Q: What does r2SCAN + T-matrix and Boltzmann transport give for a Li_Zn center in wurtzite zinc oxide (P6_3mc, No. 186) (defects of charge -1 at 1×10²⁰ cm⁻³, no scattering by free electrons or holes, mean over crystal directions) (remark: this method missed its lab check on dopants that give free carriers; the defect's scattering is probably a little low)?
A: The 200 K lattice thermal conductivity is 61.6 W/m·K, the 400 K lattice thermal conductivity is 28.4 W/m·K and the 600 K lattice thermal conductivity is 17.9 W/m·K.

Q: What does LAK ΔSCF on r2SCAN geometries give for an O atom (neighbours In at 2.10 Å (which has 6 O), In at 2.18 Å (5 O), In at 2.20 Å (6 O), In at 2.22 Å (6 O)) in amorphous In-Zn oxide (In:Zn = 1:1) (defect-free, quenched sample 1) (remark: not checked against measurements; a learned potential made the glass)?
A: The O 1s chemical shift in binding energy, referenced to the average of all O sites in the defect-free film is -0.07 eV.

Q: What does HSE06 on r2SCAN+rVV10 geometries give for magnesium-doped wurtzite ZnO (50% of cation sites) ((0001) thin film, in-plane biaxial strain +1%, one Zn24Mg24O48 quasirandom supercell, homogeneous ferroelectric switching along the path through the planar h-BN-like configuration)?
A: The theoretical electronic band gap (at the transition state) is 3.97 eV.

Task: estimate the r2SCAN+rVV10 result for a shorted MIM capacitor with a wurtzite Al0.67Sc0.33N(0001) dielectric and Pt(111) electrodes (8 cation planes thick, ordered alloy with zigzag chains of the rarer cation, at +2% biaxial strain, fcc Pt strained to fit the film, abrupt single-domain model, at the interface that the polarization points away from) (remark: not checked against measurements).
Answer: height of the first electrode layer above the film's outermost cations 2.53 angstrom, corrugation of the electrode plane nearest the film 0.44 angstrom, areal Bader charge density of the nearer half of the electrode 0.25 e/nm², mean N Bader charge (outermost N sites of the film) -1.84 e and z(outermost N) − z(outermost cations) in the film (z pointing outward) 0.44 angstrom

Q: What does CCSD(T)//PBE0-D3(BJ) give for the gas-phase reaction GeMe3(OtBu) → GeMe3(OH) + Me2C=CH2 (remark: not checked against measurements)?
A: The ΔrH(298 K) is 56.4 kJ/mol.

Q: What does DD-r2SCAN give for a N_Si center in beta-silicon nitride (P6_3/m, No. 176) (net magnetization 0 μB (q = -3), 1 μB (q = -4), metastable geometry for q = -3) (remark: one charge is never the lowest (negative U); the same atoms are lower as another defect; an unsure charge correction)?
A: The transition level ε(-3/-4) measured from the VBM is 4.63 eV and the transition level ε(-3/-4) measured down from the CBM is 2.32 eV.

Q: What does LDA give for ZrO2:Ge (Pca2₁, Ge on 6.25% of cation sites) ((001)-oriented film at -2% epitaxial strain, biaxial, one Zr30Ge2O64 special quasirandom structure, uniform switching through the Pbcm phase, oxygen ions passing through the cation planes) (remark: the same calculation in r2SCAN+rVV10 missed its lab check; real films switch at far lower fields)?
A: The homogeneous-switching coercive field from the path's steepest slope, forward is 13.0 MV/cm and the intrinsic Ec from the steepest slope of the path (backward) is 13.1 MV/cm.

Q: What does CCSD(T)//ωB97X-D3(BJ) give for the gas-phase dissociative electron attachment e⁻ + BH(NHMe)2 → BH(NHMe) + NHMe⁻ (remark: not checked against measurements)?
A: The thermochemical onset at 0 K is 4.80 eV.

Q: What does PBEsol ΔSCF on r2SCAN+rVV10 geometries give for a surface Ru atom (bonded to 6 Al and 4 Ru, and to Hf of the adsorbate; 0.1 Å below the adsorbate-free surface's top heavy atom) beside reacted HfCl4 (split into Cl3Hf (on Al and Ru) and Cl (on Al and Ru)) on RuAl(110) (clean surface) (surface coverage 1.00 nm⁻²) (remark: its lab check passed, but had no case like this; its calibration, in a metal, may not carry over; other products may be lower)?
A: The Fermi-referenced Ru 3d5/2 XPS binding energy calibrated to a single measured peak is 278.82 eV.

Task: estimate the r2SCAN-D4//ωB97X-D3(BJ) result for gaseous SbO2(OH) (name: hydroxodioxoantimony) (remark: not checked against measurements).
Answer: vertical ionization potential 11.09 eV, adiabatic ionization energy 10.77 eV, vertical electron affinity EA_v 1.63 eV, adiabatic electron affinity 3.04 eV and negative-ion vertical detachment energy 3.66 eV

Q: What does HSE06-D3//r2SCAN+rVV10 give for pyridine adsorbed on α-cristobalite SiO2(101) with 4.9 single silanols per nm² (not dissociated, surface concentration 0.61E14 cm-2) (remark: the same calculation in r2SCAN+rVV10 missed its lab check)?
A: The energy of adsorption, negative when adsorption is favorable is -0.93 eV.

Task: estimate the rev-vdW-DF2 result for dissociation of H from adsorbed AlH3(N(CH3)3), leaving AlH2(N(CH3)3)* with H* also adsorbed, on the Al/Ni-terminated (110) facet of NiAl.
Answer: TS Al···H distance (bond cleavage) 2.33 angstrom, magnitude of the imaginary vibrational wavenumber at the saddle point, slab kept rigid 309 1/cm, net charge on the adsorbate at the saddle point (Bader partitioning) 0.37 e and ZPE(TS) − ZPE(reactant state) -0.05 eV

Q: What does scalar-relativistic r2SCAN give for an isolated pair of neutral N and Ar atoms (lowest electronic state found, spin-unrestricted)?
A: The net number of unpaired electrons at 2.4 Å is 3, the net number of unpaired electrons at 2.6 Å is 3, the net number of unpaired electrons at 2.8 Å is 3 and the net number of unpaired electrons at 3 Å is 3.

Task: estimate the RPBE//r2SCAN+rVV10 result for the (101) surface of anatase TiO2, initially clean, following adsorption of 1.7 HBr nm⁻² (simulation cell with a 1.16 nm² cross-section parallel to the surface).
Answer: E_vac(modified) − E_vac(unmodified), each relative to the potential deep in the slab 0.58 eV

Task: estimate the r2SCAN molecular dynamics result for a primary knock-on nitrogen atom in aluminum nitride (AlN) (P6_3mc, No. 186) (WZ, 4 bonds to Al, 192-atom cell, 0 K, knock-on ≈3° off [000-1], 3° from head-on with a bonded atom, impact parameter b = 0.1 Å to Al 1.9 Å ahead).
Answer: highest kinetic energy reached by any atom except the primary knock-on atom after a recoil of 11.9 eV 6.4 eV, highest kinetic energy reached by any atom except the primary knock-on atom after a recoil of 14.3 eV 8.0 eV, highest kinetic energy reached by any atom except the primary knock-on atom after a recoil of 17.2 eV 10.1 eV, highest kinetic energy reached by any atom except the primary knock-on atom after a recoil of 20.6 eV 12.5 eV, highest kinetic energy reached by any atom except the primary knock-on atom after a recoil of 24.8 eV 15.7 eV and highest kinetic energy reached by any atom except the primary knock-on atom after a recoil of 29.7 eV 19.3 eV

Q: What does r2SCAN give for a +2 charged peroxide defect (self-trapped holes) in amorphous InGaZnO4 (residing within a few Å of an O atom with states at the top of the valence band, original first shell: 2 Zn at 1.87 and 1.90 Å, 1 In at 2.06 Å) (remark: a learned potential made the glass; not checked against measurements, and a related check on crystals missed; a single hole may be bound too weakly; one site in one model; a lower form of another sort isn't counted; the holes would rather be in the valence band)?
A: The effective correlation energy U is -0.34 eV.

Task: estimate the HSE06//r2SCAN+rVV10 result for fluorine-modified amorphous HfO2 in which 5.0 out of 6.7 OH per nm² have been substituted by F (simulation cell with a 1.20 nm² cross-section parallel to the surface) (remark: a rebuilt layer, which a real surface needn't reach; one patch of a glass that a learned potential made).
Answer: valence-band maximum (VBM) of the upper half-slab on the absolute vacuum scale -7.83 eV and CBM of the slab's upper half vs. vacuum -2.22 eV

Task: estimate the PBEsol + Landauer transport result for copper at a Σ7 (321)[-111] symmetrical tilt grain boundary in face-centered cubic rhodium (substitutional (Rh replaced), solute loading 3.7 atoms per nm²) (remark: the same calculation in r2SCAN missed its lab check on pure metals' clean boundaries; may not be converged).
Answer: segregation-induced change in GB specific resistance -0.050 fΩ m², resistance-area product 0.456 fΩ m², average electron reflection coefficient 51.1 % and Landauer–Büttiker conductance per unit area 1.121 ×10¹⁵ S/m²

Q: What does rev-vdW-DF2//r2SCAN+rVV10 give for AlEt3 adsorbed on bare Cu2O(111) (coverage 0.81 per nm², reacted: split into AlC4H10 (on Cu and O) and C2H5O (with O from the surface, unbound), 1 Al-C bond opened) (remark: not checked against measurements; counts from the monomer, though the vapour can be largely dimers; the surface is metastable, as it has a lower form; other products may be lower)?
A: The ΔE_ads, reactive, from the gas phase (exothermic < 0) is -4.03 eV.

Task: estimate the ωB97M-V//ωB97X-D3(BJ) result for the gas-phase dissociation LaCl2(SMe)⁺ (rearranged) → LaCl(SMe) + Cl⁺ (remark: not checked against measurements).
Answer: 0 K dissociation energy 10.14 eV

Task: estimate the optB88-vdW//rev-vdW-DF2 result for the reaction NH* → H* + N* on Si-terminated TiSi(210) (axes b < c < a) (remark: the same calculation in rev-vdW-DF2 missed its lab check).
Answer: transition-state energy relative to the adsorbed reactant 1.54 eV

Task: estimate the r2SCAN-D4//ωB97X-D3(BJ) result for the gas-phase dissociative ionization e⁻ + SeH(CF3) → SeH + CF3⁺ + 2 e⁻ (remark: not checked against measurements).
Answer: thermochemical onset at 0 K 11.71 eV

Task: estimate the r2SCAN result for the Ga_Si-Pt_Si complex in diamond cubic silicon (Fd-3m, No. 227) (net spin moment: 1 μB for charge 0, 0 μB for charge -1) (remark: the spin is unsure; such energies were too low in their lab check).
Answer: vertical electron photoionization energy of the defect in charge state -1 0.31 eV, vertical emission energy for radiative hole capture at charge state -1 0.47 eV and E_abs for hole photoemission to the valence band from q = 0 (vertical) 0.76 eV

Task: estimate the PBEsol + Landauer transport result for Ta_Sc substitution at the Σ5 (210)[001] STGB in Cu3Au-type Al3Sc (solute coverage 2.68 atoms/nm²) (remark: the same calculation in r2SCAN missed its lab check on pure metals' clean boundaries; may not be converged).
Answer: segregation-induced change in GB specific resistance 0.49 fΩ m², resistance-area product 1.97 fΩ m², average electron reflection coefficient 53.3 % and Landauer–Büttiker conductance per unit area 0.2704 ×10¹⁵ S/m²